First-principles data

* BaMnGa2Ge in P4/mmm, +1.2% biaxial strain in the (100) plane: hybrid DFT (HSE06) (remark: without LO-TO splitting) highest zone-center phonon 321 cm⁻¹
* ScNiCuAl in F-43m, cubic: hybrid DFT (HSE06) (remark: without LO-TO splitting) highest zone-center phonon 293 cm⁻¹
* ThOsH6 in R-3m, at 2 GPa: DFT (r2SCAN) (remark: without LO-TO splitting) highest zone-center phonon 2132 cm⁻¹
* Cd2Zn3O5 in R3m, rhombohedral: DFT-PBEsol (remark: without LO-TO splitting) highest zone-center phonon 557 cm⁻¹
* Ag2Ga2GeO6 in C2/m, monoclinic, under 3 GPa: PET-OMAD-S (machine-learned potential) (remark: without LO-TO splitting) highest zone-center phonon 659 cm⁻¹
* CrFeIr2 in I-4m2, tetragonal: hybrid DFT (HSE06) (remark: without LO-TO splitting) highest zone-center phonon 294 cm⁻¹
* ω-zirconium: PET-OMat-S (machine-learned potential) (remark: without LO-TO splitting) highest zone-center phonon 141 cm⁻¹
* Cs3WO3F3 in R3, rhombohedral: DFT (r2SCAN) (remark: without LO-TO splitting) highest zone-center phonon 914 cm⁻¹
* BaYAgS2Se in Cmcm, orthorhombic: PET-OMAD-S (machine-learned potential) (remark: without LO-TO splitting) highest zone-center phonon 267 cm⁻¹
* In3GaSbAs3 in R3m, rhombohedral: DFT (r2SCAN) (remark: without LO-TO splitting) highest zone-center phonon 248 cm⁻¹
* AuBS2 in I-42d, tetragonal: DFT (LDA) (remark: without LO-TO splitting) highest zone-center phonon 629 cm⁻¹
* Ca3BrCl5 in Amm2, orthorhombic: PET-OMat-S (machine-learned potential) (remark: without LO-TO splitting) highest zone-center phonon 223 cm⁻¹
* MnPt8 in I4/mmm, tetragonal: DFT-PBEsol (remark: without LO-TO splitting) highest zone-center phonon 212 cm⁻¹
* SnGe7Si4 in P1, triclinic, -0.8% equibiaxial strain in (001): DFT (r2SCAN) (remark: without LO-TO splitting) highest zone-center phonon 473 cm⁻¹
* hafnium zirconate in Pmn21, orthorhombic: DFT (r2SCAN) (remark: without LO-TO splitting) highest zone-center phonon 698 cm⁻¹
* Au2CuAl in P4/mmm, tetragonal: AM05 (remark: without LO-TO splitting) highest zone-center phonon 229 cm⁻¹
* Ga6NP5 in Pmm2, orthorhombic: DFT-PBEsol (remark: without LO-TO splitting) highest zone-center phonon 562 cm⁻¹
* Mo3SSe2Te3 in P3m1, trigonal: r²SCAN+rVV10 (remark: without LO-TO splitting) highest zone-center phonon 362 cm⁻¹
* Cu2CdSiSeTe3 in Cm, monoclinic: DFT (r2SCAN) (remark: without LO-TO splitting) highest zone-center phonon 367 cm⁻¹
* Sb2Se2Te in R3m, -1% uniaxial strain along [0001]: DFT (LDA) (remark: without LO-TO splitting) highest zone-center phonon 190 cm⁻¹
* Fe7Pt in Im-3m: DFT (r2SCAN) (remark: without LO-TO splitting) highest zone-center phonon 309 cm⁻¹
* RbClF6 in R-3m, rhombohedral: PET-MAD-S 1.6 (machine-learned potential) (remark: without LO-TO splitting) highest zone-center phonon 585 cm⁻¹
* L12 PtNi3 in Pm-3m, +1.5% biaxial strain in the (001) plane: hybrid DFT (HSE06) (remark: without LO-TO splitting) highest zone-center phonon 237 cm⁻¹
* ZnSc3Ru2 in P4/mmm: DFT-PBEsol (remark: without LO-TO splitting) highest zone-center phonon 311 cm⁻¹